SnC [P63mc] was studied in HSE06@PBE, where its calculated direct band gap equals 1.630 eV.
Measurements on ZnS (sphalerite, F-43m) find a band gap of 3.8 eV (p-type). Within HSE06@PBE, sphalerite (ZnS) ((110) plane strained biaxially by +1.5%) is found to have a calculated direct band gap of 3.190 eV.
When BaTiO3 (tetragonal, P4mm) at ambient pressure is measured, the smallest direct gap is 3.13 eV (single crystal, 298 K, from k^2 extrapolation, optical absorption edge). Within HSE, tetragonal perovskite BaTiO3 (2.5 GPa) is found to have a calculated direct band gap of 3.717 eV.
Within r2SCAN+rVV10, ordered Sc0.6In0.2Al0.2N [Cm] ((100) plane strained biaxially by +2.4%) is found to have a calculated direct band gap of 1.653 eV.